According to r2SCAN+rVV10 on rev-vdW-DF2 geometries, an ordered monolayer of the amine C4H11N (R-NH2 → RNH2*, R = butyl) on bare Cu(100) (4.51 molecules per nm², 2 per cell) (remark: not checked against measurements; not every molecule is bonded to the surface) has a reaction energy per molecule (from the uncoated surface and the gas, negative if favourable) of -1.02 eV.